Ti4WRu3 in No. 123 by HSEsol (remark: without LO-TO splitting) => maximum zone-center phonon frequency (no LO-TO splitting) 395 cm⁻¹
La3Zn2Si in No. 65 by HSE06 (remark: without LO-TO splitting) => maximum zone-center phonon frequency (no LO-TO splitting) 242 cm⁻¹